non-resonant production of the Rh⁺/O⁻ ion pair by electron impact on gaseous RhO; r2SCAN-D4//ωB97X-D3(BJ) (remark: not checked against measurements; an atom's spin-orbit lowering may be too small); 0 K thermochemical threshold energy 10.62 eV
c-elemental silicon, pair made of a substitutional boron dopant and the carbon interstitial, charge 0, spin 1/2, about C2v symmetry, nucleus: Si with 4 Si at 2.34 to 2.36 Å, 3.37 Å from the atom with the most spin, mean of 4 alike; DD-PBE0 on HSE06 geometries; spin-up minus spin-down electron count in the atom's Voronoi cell 0.026 electrons
amorphous ternary oxide containing indium and gallium in a mole ratio of 3 to 1, O atom (of a hydroxyl; neighbours In at 2.12 Å (which has 5 O), In at 2.28 Å (6 O), In at 2.30 Å (6 O); H at 0.987 Å; 0.99 Å from the defect) at interstitial H (charge +1; as a hydroxyl; nearest metals In at 2.4 Å, Ga at 2.7 Å, In at 2.7 Å, In at 2.8 Å and In at 2.9 Å); r2SCAN with half a core hole (remark: such values missed their lab check; a learned potential made the glass); O K-edge XAS onset shift vs. the same atom in the defect-free structure 2.40 eV; change in oxygen K-edge X-ray absorption centroid energy from that of the same atom without the defect 1.36 eV
aqueous [SnCl(H2O)3]⁺, seesaw, singlet; B3LYP-D4/C-PCM with 12 explicit outer waters; mean bond length ⟨Sn–Cl⟩ 2.520 Å; mean Sn–O(aqua) distance 2.435 Å; number of hydrogen bonds donated to outer-sphere water molecules 6; number of HOH···solute hydrogen bonds from the outer waters 1
α-cristobalite SiO2(101) with 4.9 NH2 per nm² and adsorbed AlCl3, non-dissociative adsorption, θ = 0.61 nm⁻²; r2SCAN+rVV10 (remark: the surface is metastable, as it has a lower form); net Bader charge of the adsorbate -0.04 e; vacuum-level change caused by the adsorbate 1.32 eV
single Sb-for-Ta substitution 0.8 Å under the terminating Si plane of TaSi2(10-12), Sb moves off-site on relaxation; BEEF-vdW on rescaled rev-vdW-DF2 geometries (remark: the same calculation in rev-vdW-DF2 missed its lab check on pure metals; metastable, as the impurity lies lower away from the site; reference state: metastable, as a structure with a displaced host atom lies lower); impurity segregation energy, E(this site) − E(same site type 4.2 Å deep) -3.56 eV
C14 HfAl2; optB88-vdW//rev-vdW-DF2 (remark: not checked against measurements); formation free energy at 200 °C including harmonic vibrational contributions -0.402 eV per atom; formation free energy at 300 °C including harmonic vibrational contributions -0.396 eV per atom; formation free energy at 400 °C including harmonic vibrational contributions -0.390 eV per atom
ferroelectric Pca2_1 Hf0.5Zr0.5O2(001) film sandwiched between Mo(110) electrodes under short-circuit conditions, 8 cation layers, chemically ordered alloy, body-centered cubic Mo strained into lattice match with the film, sharp-interface monodomain model, P relative to Fm-3m fluorite, top-interface O excess of 1/6 per terminating cation, polarized from bottom to top; PBEsol with a finer k-mesh on r2SCAN+rVV10 geometries (remark: not checked against measurements; includes any change in the interface's reconstruction); uncorrected ΔE_ox (stoichiometric → oxidised interface, vs. O2 at 0 K) -4.27 eV per O added
Zr-O bond breaking by F⁻(aq) in ZrO2 modeled as a Zr(OH)3-OZr(OH)3 cluster, 3 extra explicit H2O, [etchant] = 1 M, incoming ligand coordinates to the metal first; ωB97M-V/SMD//B3LYP-D4 (remark: this method missed its lab check; the metal has fewer neighbors than in many solids, so may react far more easily than its film; the metal may hold too few waters; ωB97M-V's barriers on metals are below measured ones; forms with a further bridge, which can be much lower, were left out); Gibbs free energy of activation ΔG‡ at 25 °C for the greatest climb from the reactants or any previously reached minimum (whether or not on the path) 53.9 kJ mol⁻¹; lg(k/s⁻¹) per bond from Eyring theory at 25 °C and c(etchant) = 1 mol/L 3.3
dangling bond on a Si atom back-bonded to three Si, near the interface between SiO2 and Si-strained Si0.75Ge0.25(001), 0.8 Å into the Si0.75Ge0.25 from interface 2, total charge 0, reaction: Si-H → bare Si + H on a nearby anion; HISS + transition-state theory with a kT/h prefactor (remark: one path at one site in one model; the same calculation in HSE06 missed its lab check); base-10 logarithm of the zero-point-corrected forward rate in s⁻¹ at 125 °C -25.5; base-10 logarithm of the zero-point-corrected forward rate in s⁻¹ at 400 °C -9.6
gaseous PtS2⁺, quartet, rearranged, cation of: platinum disulfide; r2SCAN-D4//ωB97X-D3(BJ) (remark: the doublet is spin-contaminated, so the true gap may differ much; a ground state's spin is unsure); E_elec(S = 1/2) − E_elec(S = 3/2) -0.34 eV
charge-compensated Ca-doped tetragonal Hf0.5Zr0.5O2 (P42/nmc) with Ca on 3.12% of cation sites and vacancies on 1.56% of O sites, film constrained in plane to the (111) net of the polar phase, biaxially strained by -1%, own lowest-energy orientation, alloy modeled by one Zr16Hf15CaO63 SQS; r²SCAN (remark: not checked against measurements; the tetragonal cell is distorted, and is tetragonal only on average); shortest pseudocubic lattice parameter 5.102 Å; length of the middle pseudocubic axis 5.111 Å; longest cell edge in the pseudocubic setting 5.181 Å
electron-attachment-induced cleavage of vapor-phase BF2(NH3) into neutral BF(NH3) and the atomic fluorine anion; PBE0-D3(BJ)//ωB97X-D3(BJ) (remark: not checked against measurements; a ligand is only loosely held, with no true bond); 0 K thermochemical threshold energy 2.59 eV
SiH4* on Si-terminated C54-TiSi2(111) precovered with 8.8 Si*/nm², 1.36 nm² surface supercell; rev-vdW-DF2 (remark: this method missed its lab check on clean surfaces; a pose with a barely broken bond is lower; an adsorbed state may be short-lived); coverage-induced change in adsorption energy from the clean surface (positive if weaker) -0.03 eV
adsorbate-free Ir (111) facet, Si atom (in Cl2Si; bonded to 2 Cl, and to 3 Ir of the surface) of reacted Si2Cl6 (split into Cl2Si (on Ir), Cl3Si (on Ir) and Cl (on Ir)), adsorbed at a surface density of 0.98 × 10¹⁴ per cm²; r2SCAN+rVV10 (remark: other products may be lower); minimum bond distance r_min(Si–Cl) 2.04 Å; distance from Si to its farthest bonded Cl neighbor 2.16 Å; shortest Si–Ir bond length to the surface 2.30 Å; Si-Ir bond length to surface (max) 2.87 Å; Δz above the uppermost heavy atom of the adsorbate-free surface 1.9 Å
a (001) superlattice of rock-salt MgO and BeO, 1 and 1 cation planes in turn, stress-free; PBEsol (remark: not checked against measurements; the rock-salt cell is probably only metastable); formation energy from 0.5 MgO (rock salt) + 0.5 BeO (wurtzite) 471.0 meV per formula unit